Simulation summary

| Crystal | Space group | System | Theory | Remark | Result |
|---|---|---|---|---|---|
| substitutional Al at a Si site of the coincidence interface joining Si-terminated NiSi₂(111) to N-terminated TiN(111) | - | area per solute 0.88 nm², supercell with 7:12 surface cells, rotation angle 10.9°, in-plane strains in TiN of -2.8% and -2.8% | RPBE | the same calculation in r2SCAN missed its lab check; an idealized interface, with no sites tried inside the TiN; the conductor would break within itself first; the fracture surfaces are metastable | ΔW_sep per solute atom (Rice-Wang), solute on the TiN fracture surface, negative for embrittlement 0.00 eV |
| ordered In₀.₂₅Al₀.₇₅P | #215 | interstitial Fe (Feᵢ), atomically ordered alloy | HSE06 | a lower state may be missing; less sure for a partly filled d or f shell; the host's gap may be too narrow; this method missed its lab check | E(2+/1+) - E_VBM 0.83 eV; E_CBM - E(2+/1+) 1.57 eV; E(1+/0) - E_VBM 2.02 eV; donor ionization energy (1+/0) 0.38 eV |
| monoclinic HfO2 | P21/c | Pd on Hf's site, charge -1, spin 1/2, about C1 symmetry, nucleus: O with 1 Pd at 1.97 Å and 2 Hf at 2.02 to 2.11 Å, 1.97 Å from the atom with the most spin | r²SCAN on HSE06 geometries | - | ¹⁷O quadrupole coupling constant -5.94 MHz; site spin magnetisation (Voronoi-cell integration) 0.019 electrons |
| H-terminated InN(0001̄) | - | reaction GaCH3(g) → GaCH3* (adsorption of a growth species), 3/4 ML H, 1.30 nm² supercell | HSE06-D3(BJ)//r²SCAN+rVV10 | not checked against measurements | E_ads (negative for exothermic adsorption) -1.63 eV |